Simulation summary

r2SCAN run on Co diffusion along the coincidence interface between Cu (111) and the N-terminated (0001) face of WC-type TaN, matched at 4:3 surface cells, rotated by 30°, TaN strained by -0.6% and -0.6% (remark: this method missed its lab check; an idealized interface) finished: energy of substitutional Co above the most favourable Co configuration there = 0.00 eV, relative energy of the substitutional Co–vacancy pair on Cu sites, referenced to the most stable Co state there = 0.39 eV